We ran r2SCAN meta-GGA on Sc2Co2In (Immm) and found that its mean Bader charge (Sc) is 1.48 e, its mean Bader charge (Co) is -1.17 e and its mean Bader charge (In) is -0.60 e.
We ran r2SCAN+rVV10 on In3SbSe6 (P21/m) and found that its electron mass within layers is 0.51 m_e, its electron density of states mass is 1.3 m_e, its effective density of conduction states at 300 K is 3.8e+19 per cm³, its distance to the next conduction band is 0.00 eV, its hole mass is 0.77 m_e and its hole mass within layers is 0.75 m_e.